At the r²SCAN molecular dynamics level, one impact of a neutral 14 eV Ar atom on graphite (0001) (incident at 45° from the normal, on a line that passes 1.90 Å from C at the top and 0.92 Å from C at the top, slab at 0 K) (remark: not checked against measurements; one trajectory, not a mean) shows a final number of broken substrate bonds of 0.00.
At the r²SCAN molecular dynamics level, one impact of a neutral 8 eV He atom on bare W(100) slab (incident along the normal, on a line that passes 1.81 Å from W at the top and 1.89 Å from W at the top, slab at 0 K) (remark: not checked against measurements; one trajectory, not a mean) shows a final number of broken substrate bonds of 0.00.
At the r²SCAN molecular dynamics level, one impact of a neutral 4 eV Xe atom on bare Pt(111) slab (incident at 45° from the normal, on a line that passes 1.59 Å from Pt at the top and 1.69 Å from Pt at the top, slab at 0 K) (remark: not checked against measurements; one trajectory, not a mean) shows a final number of broken substrate bonds of 0.00.
According to r²SCAN molecular dynamics, one impact of a neutral 25 eV Ar atom on initially bare Cu(111), after adding 9.1 Cl per nm² (incident along the normal, on a line that passes 0.30 Å from Cu 0.5 Å below the top and 1.30 Å from Cu 2.5 Å below the top, slab at 0 K) (remark: not checked against measurements; one trajectory, not a mean) has a final number of broken substrate bonds of 0.00.
According to r²SCAN molecular dynamics, one impact of a neutral 15 eV Ar atom on clean Si(100)-p(2×2) with buckled dimers (incident along the normal, on a line that passes 1.79 Å from Si at the top and 0.84 Å from Si 1.4 Å below the top, slab at 0 K) (remark: not checked against measurements; one trajectory, not a mean) has a number of the slab's bonds left broken (between the atoms that remain, after relaxing) of 0.00.
According to RPBE molecular dynamics, one impact of a neutral 15 eV Ar atom on MoS2 in the monolayer limit (incident along the normal, on a line that passes 1.44 Å from S at the top and 1.89 Å from S at the top, slab at 0 K) (remark: not checked against measurements; one trajectory, not a mean) has a final number of broken substrate bonds of 0.00.
At the r²SCAN molecular dynamics level, one impact of a neutral 75 eV Ar atom on free monolayer of h-BN (incident along the normal, aimed at a point 0.1 Å from the highest B atom, on a line that passes 0.10 Å from B at the top and 1.38 Å from N at the top, slab at 0 K) (remark: not checked against measurements; one trajectory, not a mean) shows a number of the slab's bonds left broken (between the atoms that remain, after relaxing) of 0.00.